Cd2MgZn5Te8 (Cm) was studied in HSE06 hybrid DFT, where its avg. distance from Zn to its 4 NNs equals 2.675 Å and its avg. distance from Mg to its 4 NNs equals 2.774 Å.
Sn₂CdZnCu₄S₈ (#5) was studied in HSE06 hybrid DFT, where its avg. distance from Zn to its 4 NNs equals 2.372 Å and its avg. distance from Cd to its 4 NNs equals 2.519 Å.
Within r2SCAN meta-GGA, Ba3Mg3Au6ZnCd2 (C2) is found to have an avg. distance from Zn to its 4 NNs of 2.764 Å and an avg. distance from Cd to its 4 NNs of 2.818 Å.
Within r2SCAN meta-GGA, CdZnBe₂Si₄P₈ (#5) is found to have an avg. distance from Zn to its 4 NNs of 2.288 Å and an avg. distance from Cd to its 4 NNs of 2.446 Å.
Within HSE06 hybrid DFT, HgZnMg₆Se₆Te₂ (#8) is found to have an avg. distance from Zn to its 4 NNs of 2.563 Å and an avg. distance from Hg to its 4 NNs of 2.721 Å.
Within DFT (PBEsol), Pb₂CdZnCu₄Te₈ (#38) is found to have an avg. distance from Zn to its 4 NNs of 2.639 Å.